Calculated properties

bare Ru(0001), surface Ru atom (bonded to 9 Ru, and to C of the adsorbate; 0.1 Å above the adsorbate-free surface's top heavy atom) beside intact adsorbed CO2, coverage 0.99 per nm²
functional: r²SCAN+rVV10
smallest bond length d(Ru–Ru): 2.62 Å
max. Ru-Ru bond distance: 2.75 Å
surface–adsorbate Ru–C bond length: 2.08 Å